DFT results

compound & symmetry & system & method & remark & result \\
\hline
SiGe3 & P-4m2 & As substituting for Si, 1 in 8 & PBEsol & doubtful & substitution energy 0.57 eV \\
gamma-Ge3N4 & Fd-3m & S substituting for N, 1 in 16 & r2SCAN & doubtful: it includes the strain energy of another functional's geometry & substitution energy 2.89 eV \\
tetragonal HfSiO$_4$ & P-42$_1$m & (100) facet, film thickness 6.7 Å & WC & - & ionization potential 7.77 eV \\
hexagonal HfMoN$_2$ & P-6m2 & (11-20) facet, film thickness 8.9 Å & PBEsol & - & surface energy 1.70 J/m2 \\